DFT results

compound; case; functional; peak restoring force on the SiH group [eV/Å]; distance risen by the SiH when the restoring force peaks [angstrom]; θ of ejected SiH (from the normal, on clearing the surface) [deg]; E_∥ of SiH as it clears the surface [eV]; kinetic energy of SiH in its center-of-mass frame as it clears the surface [eV]; slab kinetic energy at the moment of SiH escape [eV]
initially bare Si(111), with adatoms and rest atoms (2×2), then modified (added H: 1.3 per nm²); recoil ejection of SiH from the surface, COM kick to SiH along the outward normal, E_recoil = 9.114 eV, 3 Si-Si bonds to slab, group's Si at depth 1.49 Å from topmost atom, A_cell = 1.54 nm², T = 0 K, one run; r2SCAN molecular dynamics; 5.28; 1.14; 2; 0.00; 0.01; 0.51